DD-RSH-CAM predicts that a Hf_Si center in ordered Ge0.25Si0.75 [P-4m2] (an ordered alloy, on the 2g site with 2 Si + 2 Ge neighbours at a mean 2.38 Å) has a nearest-neighbour distance dNN of Hf (neighbour: Si), charge +2 of 2.57 Å, a hafnium displacement from the lattice site in the +2 charge state of 1.70 Å, a nearest-neighbour distance dNN of Hf (neighbour: Si), charge 0 of 2.61 Å and a hafnium displacement from the lattice site in the 0 charge state of 0.02 Å.
rev-vdW-DF2//r²SCAN+rVV10 predicts that SiH4 adsorbed on clean Si0.5Ge0.5(100)-p(2×2) with buckled dimers (1.22 nm² cell) (remark: not checked against measurements; one random arrangement of the alloy) has a molecular adsorption energy (negative if bound) of -0.34 eV.
rev-vdW-DF2 predicts that the decomposition of chemisorbed or physisorbed CH2NCH to surface-bound CHNCH and H on Al/Ir-terminated IrAl(110) (remark: not checked against measurements) has a reaction energy with each species adsorbed separately of -0.34 eV.
r²SCAN+rVV10//rev-vdW-DF2 gives the elementary step cyclo[CH(O)CHCHCHCH]* + O* -> cyclo[CCHCH(O)CHCH]* + OH* on the W(110) surface (remark: not checked against measurements) a reaction energy with each species adsorbed separately of 1.14 eV.
DFT-PBEsol gives gallium-doped TiO2 anatase with interstitial lithium (1 Ga in place of Ti and 1 Li_int in 8 formula units) (lowest arrangement found, stress-free, space group P222, the ideal anatase cell's axes a ≤ b, single domain at 0 K and fixed strain) (remark: the same calculation in r2SCAN+rVV10 missed its lab check) a ΔD/(ε0 ΔE) along b between E = ±1 MV/cm of 78.0, a field-induced polarization along b at 1 MV/cm of 6.82 μC cm⁻² and an energy-storage density W at E = 1 MV/cm (E ∥ b) of 3.18 J/cm³.
transition-state theory on optB88-vdW//r²SCAN+rVV10 (no better than guessing on published processes) predicts that the initial uptake of tetrakis(dimethylamido)hafnium after the inhibitor hexafluoroacetylacetone (enol) (100 Pa; a layer with a one-molecule gap in each cell wherever it stays) on bare W(110) versus amorphous Si3N4 with 4.3 NH2 and 4.3 NH per nm² (precursor at 10 Pa) (remark: r2SCAN+rVV10 missed its lab check on sticking probabilities; first steps on ideal surfaces, not a film's selectivity; one patch of a glass that a learned potential made; the slab has a lower form; this approach missed its lab check on selectivity; uptake on Si3N4 may be too low; uptake on W(110) may be too high) has an orders of magnitude by which uptake on W(110) is faster than on Si3N4 at 150 °C of -0.3, an orders of magnitude by which uptake on W(110) is faster than on Si3N4 at 250 °C of -0.7 and an orders of magnitude by which uptake on W(110) is faster than on Si3N4 at 350 °C of -1.0.
rev-vdW-DF2 predicts that the CHC adlayer on the Ni/Si-terminated NiSi(010) surface (b < a < c) (1.16 nm² cell) (remark: not checked against measurements; the surface itself rearranges) has a ΔEf per adsorbate at 1.7 nm^-2 vs. CH4(g) and H2(g), mean of 2.59 eV, a ΔEf per adsorbate at 3.5 nm^-2 vs. CH4(g) and H2(g), mean of 2.61 eV, a ΔEf per adsorbate at 4.3 nm^-2 vs. CH4(g) and H2(g), mean of 2.78 eV, a ΔEf per adsorbate at 6.1 nm^-2 vs. CH4(g) and H2(g), mean of 3.04 eV, a ΔEf per adsorbate at 6.9 nm^-2 vs. CH4(g) and H2(g), mean of 3.12 eV and a ΔEf per adsorbate at 8.7 nm^-2 vs. CH4(g) and H2(g), mean of 3.40 eV.
rev-vdW-DF2 predicts that an adatom of C on free-standing monolayer 2H-MoSe2 (remark: the same atoms are lower as another defect; not checked against measurements) has a formation energy when neutral (from graphite) of 5.39 eV.
r²SCAN+rVV10 predicts that RuCp2 adsorbed on fluorinated rutile SnO2(110), with 4.7 terminal F and 4.7 bridging F per nm² (coverage 0.78 per nm², intact) (remark: not checked against measurements; the gap nearly closes, so it's sensitive to the cell and method; depends on the slab's thickness) has an adsorption energy E_ads (negative = exothermic) of -1.32 eV.
r²SCAN on HSE06 geometries gives a V_Zn center in ZnGaInO4 [P2/m] (Ga and Zn ordered in rows, charge +1, spin 1/2, about C1 symmetry, nucleus: In with 6 O at 2.15 to 2.25 Å, 3.97 Å from the atom with the most spin) (remark: the state is in doubt) an e²Qq/h of ¹¹⁵In of 162 MHz and a local spin population from Voronoi analysis of 0.000 electrons.
r²SCAN+rVV10 predicts that a 5-layer WSe2 slab with the stacking sequence AbA-BcB-AbA-CaC-AbA (sites lettered from the bottom, anions in capitals) (remark: not checked against measurements) has an E_CBM at wave vector 0.56 × ΓK w.r.t. the vacuum above the top surface of -3.816 eV, a layer-resolved CBM weight (layer 1, numbered bottom to top) of 4 %, a layer-resolved CBM weight (layer 2, numbered bottom to top) of 13 %, a layer-resolved CBM weight (layer 3, numbered bottom to top) of 31 %, a layer-resolved CBM weight (layer 4, numbered bottom to top) of 39 % and a layer-resolved CBM weight (layer 5, numbered bottom to top) of 13 %.
r²SCAN-D4//ωB97X-D3(BJ) gives the H⁻ + SiI2⁺ ion-pair channel of gas-phase SiHI2 under electron impact (remark: not checked against measurements) a thermochemical threshold Eth(0 K) of 10.06 eV.
optB88-vdW//r²SCAN+rVV10 gives the reaction O-H* + Hf(OtBu)4 → O-Hf(OtBu)3* + tBuOH (Hf(OtBu)4 = tetrakis(tert-butoxo)hafnium) on hydroxylated monoclinic ZrO2(-111), with 4.5 bridging OH per nm² (1.33 nm² cell) (remark: r2SCAN+rVV10 missed its lab check on barriers) an ETS relative to the separated reactants of -2.23 eV.
r²SCAN+rVV10 predicts that Ag_2/4H-SiC(0001) with each topmost Si atom capped by one H (lowest heaped or upright form) has a minimum Ag-Ag interatomic distance in the cluster of 2.54 Å, a distance to the nearest surface H atom of 2.13 Å, a Bader net charge on the supported cluster (positive = electron-deficient) of -0.04 e, a sum of the Hirshfeld spin moments of the cluster atoms of 0.0 μ_B and a cluster–support adhesion energy, E_adh (gas-phase cluster fixed in the adsorbed geometry as reference, positive for binding) of 0.63 eV.
r²SCAN+rVV10 gives the etch step (*Si)3Si(CH3) + H2O(g) + H2O(g) → (*Si)3Si(OH) + CH4(g) + H2O(g) (H2O replacing CH3, with a second H2O as the proton's relay) on CH3-terminated Si(111) (one CH3 per top-layer Si) (1.15 nm² cell) a μ⊥(TS) − μ⊥(initial surface) per cell, positive toward the vacuum of 0.25 e Å, a Hirshfeld atomic charge q(Si) of the reacting atom at the TS of 0.17 e, a Hirshfeld atomic charge q(C) of the reacting atom at the TS of -0.22 e and a Δμ per cell along the outward normal (final minus initial surface, any gaseous product removed) of -0.04 e Å.
DFT-r2SCAN predicts that Ta [Im-3m] (under a constant hydrostatic tension of 2 GPa, in tension along [100], other stresses relaxed, stress and strain counted from the hydrostatic state) has a d(Ta–Ta) (most elongated Ta–Ta bond, tensile strain ε = 12.5%) of 3.728 Å, a d(Ta–Ta) (most elongated Ta–Ta bond, tensile strain ε = 15%) of 3.811 Å, a d(Ta–Ta) (most elongated Ta–Ta bond, tensile strain ε = 16.4%) of 3.858 Å, a d(Ta–Ta) (most elongated Ta–Ta bond, tensile strain ε = 17.5%) of 3.894 Å, a d(Ta–Ta) (most elongated Ta–Ta bond, tensile strain ε = 18.1%) of 3.915 Å and a d(Ta–Ta) (most elongated Ta–Ta bond, tensile strain ε = 18.8%) of 3.935 Å.
DFT-r2SCAN predicts that an In atom (neighbours O at 2.08, 2.16, 2.20, 2.28 and 2.31 Å; nearest metal Ga at 3.01 Å; 2.01 Å from the defect) at an O vacancy (charge +1; the missing O was bonded to 2 In and 2 Ga; nearest metals Ga at 1.9 Å, In at 2.0 Å, In at 2.6 Å, Ga at 2.7 Å and Zn at 3.0 Å) in amorphous In-Ga-Zn oxide (In:Ga:Zn = 2:3:1) (remark: not checked against measurements; a learned potential made the glass; this method's Ga and In couplings were 30 to 70% too small in two measured radicals; the isotropic part lacks core polarization; this form is never the stable one in HSE06) has an isotropic hyperfine interaction with the indium-115 nucleus of 1334 MHz, a ¹¹⁵In hyperfine interaction along the principal axis of weakest coupling of 1283 MHz, a middle eigenvalue of the In-115 hyperfine matrix (ordered by magnitude) of 1287 MHz and a largest-magnitude eigenvalue of the In-115 hyperfine matrix of 1431 MHz.
harmonic transition-state theory on optB88-vdW//rev-vdW-DF2 gives the surface reaction Mo(NH)(OH)Cl2(ads) → Mo(NH)Cl2(ads) + OH(ads) on Mo/N-terminated β-Mo2N(001) (remark: the same calculation in rev-vdW-DF2 missed its lab check on barriers; the program warned about an electronic state) a 200 °C forward rate constant, log10(k/s⁻¹) of 1.3, a 300 °C forward rate constant, log10(k/s⁻¹) of 3.4, a 400 °C forward rate constant, log10(k/s⁻¹) of 4.9 and a log10 of the reverse reaction rate per site in s⁻¹ at unit coverages and 300 °C of 9.3.
ωB97X-D3(BJ) predicts that the gas-phase protolysis Rh(C2H4)2(acac) + HCl → Rh(C2H4)2Cl + Hacac (Hacac: acetylacetone (enol), acac: acetylacetonate) has a molar activation entropy from infinitely separated reactants along the singlet reaction path at 1 bar and 298 K of -138.0 J/(mol K) and a ZPE contribution to ΔH‡ relative to the separated reactants on the singlet surface of -0.7 kJ mol⁻¹.
DFT-r2SCAN predicts that a Ga atom (bonded to 4 O at 1.81 to 1.92 Å) (the highest in coupling of 3 such) in In-Ga-Zn oxide (amorphous, 1:2:1 metal atomic ratio) (defect-free, quenched sample 2) (remark: such values missed their lab check; a learned potential made the glass) has a C_Q(⁷¹Ga) of 18.4 MHz and an asymmetry parameter of the nuclear quadrupole interaction of 0.74.
transition-state theory on r²SCAN+rVV10 gives the reaction [C2H4O]H* + HfCl4 → [C2H4O]HfCl3* + HCl at a full inhibitor layer of ethanol (bound by EtOH → C2H5O* + ½ H2; 4.2 per nm²) on clean (111) facet of Pt (1.67 nm² cell, gas at 10 Pa) (remark: not checked against measurements; from a constrained structure, not a true saddle; the reference layer relaxed to a lower form; with estimated vibrations) a base-10 logarithm of the per-site net rate in s⁻¹ at 150 °C, assuming no competing reactions of -1.0, a base-10 logarithm of the per-site net rate in s⁻¹ at 250 °C, assuming no competing reactions of 1.7 and a base-10 logarithm of the per-site net rate in s⁻¹ at 350 °C, assuming no competing reactions of 3.1.
B3LYP-D4/C-PCM with no outer waters gives the neutral complex [MoO2(C3H3O4)(OH)(H2O)] in water (distorted octahedral, singlet, ligand bound by 2 carboxyl O, protonated at carboxyl O; ligand, in any protonation state: malonate) a maximum harmonic frequency ω_max of 3791 1/cm.
DFT-PBEsol gives Bi2Zr [Pnnm] (r2SCAN structure, axes c < a < b) (remark: without dispersion, so weakly bound layers or chains may lie too far apart) a ballistic conductance per unit area across the (001) plane of 0.106 ×10¹⁵ S/m², a ballistic conductance per unit area across the (100) plane of 0.0701 ×10¹⁵ S/m², a ballistic conductance per unit area across the (010) plane of 0.120 ×10¹⁵ S/m², a ballistic conductance per unit area across the (110) plane of 0.0878 ×10¹⁵ S/m², a ballistic conductance per unit area across the (101) plane of 0.102 ×10¹⁵ S/m² and a ballistic conductance per unit area across the (011) plane of 0.107 ×10¹⁵ S/m².
LC-ωPBE-D3(BJ)/SMD//B3LYP-D4 gives Si–N bond cleavage by HF together with H3O⁺ in the silicon nitride cluster model Si(NHSiH3)2(NH2)-NH2 in aqueous solution (3 further explicit waters, etchant at 1 mol/L, its parts already together, associative path) (remark: this method missed its lab check; in ωB97M-V/SMD it lies below a neighboring minimum, so is no barrier from that side) a Gibbs free energy of TS2 (2 H transfers) relative to the separated reactants at 25 °C of -61.8 kJ mol⁻¹.